According to r2SCAN+rVV10, C₈H₁₂ClNO₂ [No. 9] has a n(N 2p) per atom summed over filled states of 4.0, a centre of gravity of the occupied N 2p states with respect to the top of the valence band of -6.94 eV, a n(Cl 3p) per atom summed over filled states of 5.7 and a centre of gravity of the occupied Cl 3p states with respect to the top of the valence band of -0.57 eV. At the r2SCAN level, HfNiCu [No. 63] shows a hafnium electric field gradient (V_zz) of 7.44 ×10²¹ V/m², a η of the EFG at Hf of 0.60, an absolute value of the nuclear quadrupole coupling constant of hafnium of 606 MHz, a highest pure quadrupole resonance frequency of hafnium of 125 MHz, a nickel electric field gradient (V_zz) of 2.21 ×10²¹ V/m² and a η of the EFG at Ni of 0.70.